Calculated properties

hydrogen-terminated Si(001)-2×1 surface, reaction GeCl4(g) + H* → GeCl3* + HCl(g) (exchange with a surface group; the two bonds swap partners) at a surface Si atom, 2.36 nm² supercell by r²SCAN+rVV10 → ZPE correction to the activation barrier, relative to the adsorbed state -0.09 eV, ΔZPE of the transition state relative to the separated reactants -0.08 eV, change in the pre-reaction adsorption energy on including ZPE 0.01 eV, ΔZPE of reaction (separated reactants → separated products) -0.05 eV
amorphous SiO2 with a surface concentration of 1.4 free –OH sites/nm², etch step (*O)2SiF2 + Cl2(g) → (*O)SiClF2 + *OCl (Cl2 breaking the Si-O back bond; once the site has reacted with 1 HF), central Si with r(Si–F) = 1.58, 1.58 Å and r(Si–O) = 1.59, 1.60 Å before reaction, scissile bond 1.59 Å, A_cell = 1.45 nm² by r²SCAN+rVV10 (remark: one patch of a glass that a learned potential made; one site of one small amorphous model; the surface is metastable, as it has a lower form) → zero-point energy correction to the barrier relative to the adsorbed reactant -0.02 eV, ZPE(TS) − ZPE(separated reactants) 0.00 eV, ZPE(adsorbed reactant state) − ZPE(separated reactants) 0.02 eV, zero-point vibrational energy (ZPVE) contribution to the reaction energy from isolated reactants to product 0.00 eV
otherwise clean Si(001)-2×1, reaction CH3* + H* → CH4(g) (recombinative desorption) at neighbouring atoms of two dimers in one row (Ge-CH3 and Ge-H), 2.36 nm² cell by r²SCAN+rVV10 (remark: the reference surface relaxed to a lower form) → zero-point correction to the activation barrier -0.11 eV, zero-point correction to ΔE_rxn, to the separated products 0.01 eV
otherwise H-covered Ge(001)-2×1, reaction BH3(g) → BH2* + H* (dissociative adsorption) at the two atoms of one dimer (bare Ge and bare Ge), 2.56 nm² cell by r²SCAN+rVV10 → ZPE correction to the activation barrier, relative to the adsorbed state -0.05 eV, ΔZPE of the transition state relative to the separated reactants 0.04 eV, change in the pre-reaction adsorption energy on including ZPE 0.08 eV
amorphous Si3N4 with 4.3 NH2 and 4.3 NH per nm², reaction N-H* + Hf(NMe2)4 → N-Hf(NMe2)3* + HNMe2 (first ligand exchange), 1.16 nm² supercell by r²SCAN+rVV10 (remark: a more strongly bound state lies off this path; one patch of a glass that a learned potential made) → ZPE correction to the activation barrier, relative to the adsorbed state -0.10 eV, change in the pre-reaction adsorption energy on including ZPE 0.00 eV
(10-10) face of AlN with all outermost Al singly NH2-terminated and all outermost N singly H-terminated, reaction NH2* + aniline → NHPh* + NH3 (surface group's replacement), cell area 0.93 nm² by r²SCAN+rVV10 → ZPE correction to the activation energy relative to the adsorbed state 0.04 eV, zero-point energy of the transition state relative to that of the isolated reactants 0.04 eV, vibrational zero-point contribution to the adsorption energy ΔE_ads in the pre-reaction complex 0.00 eV, ΔZPE (separated reactants → separated products) -0.07 eV